monoclinic monostrontium ruthenate in #12; SevenNet-l3i5 (machine-learned potential); formation energy from the elements -1.7 eV atom⁻¹
orthorhombic VNbO$_4$ in #47, +1.5% equibiaxial strain in (001), other strain components zero; SevenNet-l3i5 (machine-learned potential); E$_{strained}$ − E$_{unstrained}$ 7.579 meV per atom; ⟨σ$_∥$⟩ (tension positive) 6.676 GPa
orthorhombic BaSrHfTiO$_6$ in #47, (100) biaxial strain, ε = +1%; r²SCAN; E$_{strained}$ − E$_{unstrained}$ 3.112 meV per atom; ⟨σ$_∥$⟩ (tension positive) 3.671 GPa
trigonal CoNiCu in #156; DFT-LDA; magnetic moment 0.6 μ_B/atom